First-principles data

According to DFT (r2SCAN), the V$_8$TiHf$_3$ (111) surface [No. 8] has a surface energy σ of 2.2 J/m2.
At the derived from HSE06, and from the study of doping limits (r2SCAN, against HSE06's band edges) level, Ca3MoO6 [P21/c] shows an energy span from the hole-doping limit to the electron-doping limit of 2.10 eV.
At the the study of a defect (r2SCAN+rVV10, against HSE06's band edges) level, interstitial Ru in dehydroxylated pyrophyllite (Al2Si4O11) [P-1] shows a defect formation energy at mid-gap under the most favorable growth conditions of 4.56 eV and an E$_f$(Ru_i) at E$_F$ = E$_{VBM}$ + E$_g$/2 with μ_Ru at its elemental value of 4.56 eV.
According to DFT (PBEsol), Ti$_3$C$_2$Sb [No. 194] has a shear elastic modulus of 101 GPa and an elastic modulus (E) of 253 GPa.
At the RPBE level, the CuAl2-type dimanganese boride (211) surface shows a RPBE-calculated oxygen adsorption energy ΔE_O* of -1.16 eV, a RPBE-calculated nitrogen adsorption energy ΔE_N* of -1.19 eV and a difference in energy of adsorption (N minus O) at the GGA-RPBE level of -0.038 eV.
At the DFT (r2SCAN) level, CaSr$_3$Si$_2$O$_8$ [No. 15] shows a density ρ of 4.14 g/cc, a signed distance to the hull of all other phases (positive above) of 11 meV/atom and an E$_{coh}$ per atom of 6.12 eV per atom.
According to an optimally tuned hybrid (PBE-based), In3AlP4 [P-43m] has a tuned short-range Hartree–Fock exchange fraction of 23.2 % and a spatial spread of the Wannier orbital on which the hybrid functional is tuned of 3.49 Å².
At the hybrid DFT (HSE06) level, Sb$_2$O$_9$S$_2$ [No. 92] shows a calculated energy band gap of 5.7 eV.